When the etch step (*Si)3Si(CH3) + HF(g) → (*Si)2SiF(CH3) + *SiH (HF breaking the Si-Si back bond) on slab of Si(111) in which every first-layer atom is bonded to one CH₃ (1.15 nm² surface cell) is calculated with r2SCAN+rVV10 (remark: this method missed its lab check on barriers; a lower path may exist), the ΔE‡ relative to the adsorbed reactants is 2.31 eV, the saddle-point energy relative to the separated-reactant asymptote is 2.15 eV and the Ea (reverse) is 2.07 eV.

When the etch step (*O)2SiF2 + FNO(g) → (*O)SiF3 + *ONO (FNO breaking the Si-O back bond) on α-quartz SiO₂(0001) slab at a geminal hydroxyl coverage of 9.7 OH/nm² (1.44 nm² surface cell) is calculated with HSE06-D3(BJ)//r2SCAN+rVV10 (remark: r2SCAN+rVV10 missed its lab check on barriers; a lower path may exist), the ΔE‡ relative to the adsorbed reactants is 1.15 eV, the saddle-point energy relative to the separated-reactant asymptote is 0.83 eV and the Ea (reverse) is 0.26 eV.